r2SCAN+rVV10 run on Cs3 I5 Zn1 in Pnma finished: energy spacing of the two uppermost valence bands = 0.00 eV